According to MACE-MPA-0 (machine-learned potential), Ge₆PbSi₅ (No. 156) has a formation energy of 0.10 eV per atom.